| compound | system | functional | remark | result |
|---|---|---|---|---|
| bare W(110) | reaction HfCp(NMe2)3 → C11H22HfN3* + H* (by C-H scission; HfCp(NMe2)3 = (cyclopentadienyl)tris(dimethylamido)hafnium) at a full inhibitor layer of 2,2,6,6-tetramethyl-3,5-heptanedione (enol) (bound by Hthd → C11H19O2* + ½ H2; 1.3 per nm²), less one molecule per cell,, 1.48 nm² cell, gas at 10 Pa | transition-state theory on r2SCAN+rVV10 | not checked against measurements; with estimated vibrations | Arrhenius activation energy of the reaction from the adsorbed state (250 °C) 0.46 eV; log10 of the prefactor of the reaction from the adsorbed state in s⁻¹ (250 °C) 13.1; log10 of the rate constant of the reaction from the adsorbed state in s⁻¹ (250 °C) 8.7; log10 of the reverse rate constant in s⁻¹ (250 °C) -0.2; log10 of the reaction probability per collision (250 °C) 0.0 |
| gas-phase dissociation SiCl(OMe)3 → SiCl(OMe)2 + OCH3 | - | B2GP-PLYP-D3(BJ)//ωB97X-D3(BJ) | not checked against measurements | bond dissociation energy at 0 K 5.23 eV |
| amorphous InGaZnO4 (cooled at 3 K/ps) | O vacancy (charge +1; the missing O was bonded to 1 In, 1 Ga and 1 Zn; nearest metals Ga at 1.9 Å, In at 2.1 Å, Zn at 2.2 Å, Ga at 3.6 Å and Ga at 3.7 Å) | LAK on r2SCAN geometries | not checked against measurements; a learned potential made the glass; this form is never the stable one in HSE06 | standard deviation of the whole ESR pattern from In, Ga and H hyperfine splittings 103.9 mT; standard deviation of the whole ESR pattern from In, Ga and H hyperfine splittings (without the nucleus that adds most) 23.5 mT; participation ratio of the spin (as a share of a cell of about 170 atoms) 0.034 |
| reaction Ru(EtCp)(dmpd)* → Ru(EtCp)* + dmpd* on Ru(0001) precovered with 5.0 O per nm² | 1.59 nm² cell, dmpd: 2,4-dimethylpentadienyl | rev-vdW-DF2 | this method missed its lab check on clean surfaces' barriers; the barrier may be too high, as the path starts above the reactants' lowest state; the path may rise further; only an estimate, as no saddle converged | activation barrier from the adsorbed reactant 1.96 eV; energy of the transition state relative to the gas-phase reactant 0.41 eV |